First-principles data

PBEsol ΔSCF on r²SCAN+rVV10 geometries run on monoclinic HfO2(001) after fluorination, with 7.6 F atoms/nm² in bridge sites, surface Hf atom (bonded to 4 O, 2 F and H; 1.1 Å below the adsorbate-free surface's top heavy atom) beside intact adsorbed SiH4, adsorbed at an areal density of 0.95/nm² (remark: its lab check passed, but had no case like this; one of several forms of this termination; the surface is metastable, as it has a lower form; less sure for a transition metal in a compound) finished: Hf 4f7/2 core-level shift with respect to the substrate line = 0.13 eV